grain-boundary diffusion of Ni along the (11-24)[1-100] symmetric tilt boundary of hcp Ru was studied in RPBE (remark: the same calculation in r2SCAN missed its lab check), where its Ni_Ru–V_Ru pair migration barrier along [1-100] equals 1.70 eV, its Ni_Ru–V_Ru pair migration barrier along [22-4-3] equals 1.52 eV, its Em^[1-100] (Ni interstitial/interstitialcy) equals 2.03 eV and its Em^[22-4-3] (Ni interstitial/interstitialcy) equals 1.73 eV.